Computed values

VPd9Zn2 in No. 123, neutral vanadium antisite on the Zn site, 48-atom host supercell by DFT-LDA => DOS within ~0.4 eV of E_F 0.852 states/eV per atom
CdHg2Zn2Te5 in No. 119 by HISS => calculated bandgap 1.2 eV
Al3InO6 in No. 8 by PBEsol+D3 (remark: doubtful: it includes the strain energy of another functional's geometry) => In2O3–Al2O3 mixing energy (C2/m endmembers as reference) 39.83 meV per atom
NbRu5 in No. 65, (100) facet, film thickness 7.6 Å by r²SCAN+rVV10 (remark: doubtful: the average over energy may be far from the value at the Fermi level itself, and can even change the other way) => DOS within ~0.2 eV of E_F 1.343 states/eV per atom
IrPt8 in No. 139, (001) facet, film thickness 7.8 Å by GGA-PBEsol => DOS within ~0.2 eV of E_F 1.630 states/eV per atom
CaAuZnGa2 in Imm2, neutral Ga vacancy (5-fold site), 25-atom cell, from the pure elements by HSE (remark: doubtful: it includes the strain energy of another functional's geometry) => formation energy 1.2 eV
MgSbSe2Br, film with its surfaces parallel to the (110) planes, ~11 Å thick, indexed on the ordered crystal's axes by GGA-PBEsol => ionization potential (IP) 5.8 eV
Gd2O2Te in I4/mmm, (101) surface, 3.7 Å film by EV93 => highest spin moment of any atom 6.744 Bohr magnetons
In4N2PAs in No. 156 by r²SCAN => DOS within ~0.4 eV of E_F 0.084 states/eV per atom
IrRhPd in No. 164 by PET-OMAD-S (machine-learned potential) => V/N 14 Å^3/atom
NiCu3 in I4/mmm, (100) surface, 7.1 Å film by r²SCAN => γ_surf 2.0 J m-2
Ag2Ga2TeSe3 in No. 42 by r²SCAN => V/N 26 Å^3/atom
orthorhombic InVO4, Na-on-In substitution, 1 out of 6 by r²SCAN => energy of substitution 4.5 eV
GeSe2 in No. 122, Bi-on-Ge substitution, 1 out of 16 by r²SCAN+D3(BJ) => net magnetic moment of the simulation cell (spin only) 1 Bohr magnetons, highest spin moment of any atom 0.137 Bohr magnetons
Hf3S4Te2 in No. 164, neutral Te vacancy, 36-atom host supercell by rev-vdW-DF2 => DOS within ~0.4 eV of E_F 0.291 states/eV per atom
Rh2CuAl8 in C2/m, Ge substituting for Al (13-fold site), 1 in 24 by r²SCAN+SOC => energy of substitution 0.6 eV